| compound | method | remark | effective workfunction Φ_eff [eV] |
|---|---|---|---|
| Tl on amorphous HfSiO4 | r2SCAN meta-GGA | a learned potential made the glass; this method failed a lab check: effective work function on HfO₂ | 3.850 |
| crystalline Hf gate on HfO2, with 2 interfacial O atoms per nm² | r2SCAN meta-GGA | a learned potential made the glass; this method failed its lab check | 3.453 |
| crystalline TaZrN2 gate on ZrO2 | r2SCAN meta-GGA | a learned potential made the glass; this method failed its lab check | 4.131 |
| crystalline Nb3Pt on amorphous ZrO2 with 7 O/nm² between them | r2SCAN meta-GGA | a learned potential made the glass; this method failed its lab check | 4.030 |
| Cd3Rh gate on HfO2 | r2SCAN meta-GGA | a learned potential made the glass; this method failed a lab check: effective work function on HfO₂ | 3.817 |
| crystalline Mo3Nb gate on HfO2, with 7 interfacial O atoms per nm² | r2SCAN meta-GGA | a learned potential made the glass; this method failed its lab check | 4.400 |
| largely disordered Pt3Zr gate on ZrO2, with 2 interfacial O atoms per nm² | r2SCAN meta-GGA | a learned potential made the glass; this method failed its lab check | 4.360 |
| crystalline Ta3MoN4 on amorphous HfSiO4 with 7 O/nm² between them | r2SCAN meta-GGA | a learned potential made the glass; this method failed its lab check | 5.616 |
| crystalline Ta3Ti gate on ZrO2, with 4.5 interfacial O atoms per nm² | r2SCAN meta-GGA | a learned potential made the glass; this method failed its lab check | 3.582 |
| crystalline W3HfC4 gate on ZrO2, with 7 interfacial O atoms per nm² | r2SCAN meta-GGA | a learned potential made the glass; this method failed its lab check | 4.034 |
| CaPd on amorphous Al2O3 | r2SCAN meta-GGA | a learned potential made the glass; this method failed a lab check: effective work function on HfO₂ | 3.330 |
| AlBa gate on ZrO2 | r2SCAN meta-GGA | a learned potential made the glass; this method failed a lab check: effective work function on HfO₂ | 3.560 |
| largely disordered Ba3Ru gate on Al2O3, with 4.5 interfacial O atoms per nm² | r2SCAN meta-GGA | a learned potential made the glass; this method failed its lab check | 2.968 |
| crystalline Zr3NbC4 gate on ZrO2, with 7 interfacial O atoms per nm² | r2SCAN meta-GGA | a learned potential made the glass; this method failed its lab check | 3.609 |
| crystalline Ru3Pt gate on Al2O3, with 7 interfacial O atoms per nm² | r2SCAN meta-GGA | a learned potential made the glass; this method failed its lab check | 6.467 |
| Ni3Co gate on HfSiO4 | r2SCAN meta-GGA | a learned potential made the glass; this method failed a lab check: effective work function on HfO₂ | 4.508 |
| Ti3Re gate on Al2O3 | r2SCAN meta-GGA | a learned potential made the glass; this method failed a lab check: effective work function on HfO₂ | 3.553 |
| IrRu gate on Al2O3 | r2SCAN meta-GGA | a learned potential made the glass; this method failed a lab check: effective work function on HfO₂ | 4.536 |
| Ag3In gate on HfSiO4 | r2SCAN meta-GGA | a learned potential made the glass; this method failed a lab check: effective work function on HfO₂ | 4.177 |
| largely disordered CrHf gate on HfO2 | r2SCAN meta-GGA | a learned potential made the glass; this method failed its lab check | 3.516 |
| crystalline Zr3NbC4 gate on ZrO2 | r2SCAN meta-GGA | a learned potential made the glass; this method failed its lab check | 3.931 |
| crystalline HfNbC2 gate on ZrO2, with 7 interfacial O atoms per nm² | r2SCAN meta-GGA | a learned potential made the glass; this method failed its lab check | 3.599 |
| largely disordered AlCu on amorphous Al2O3 with 2 O/nm² between them | r2SCAN meta-GGA | a learned potential made the glass; this method failed its lab check | 3.778 |
| crystalline Mo3Pb gate on HfO2, with 2 interfacial O atoms per nm² | r2SCAN meta-GGA | a learned potential made the glass; this method failed its lab check | 4.200 |